Computed values

Task: estimate the PBEsol at r²SCAN's lattice result for tin replacing silicon adjacent to aluminum replacing silicon (SnSi–AlSi) in low quartz (SiO2) (q = 0, point group C1).
Answer: interatomic distance d_Al–O from the defect Al, averaged over 3 adjacent O atoms 1.733 Å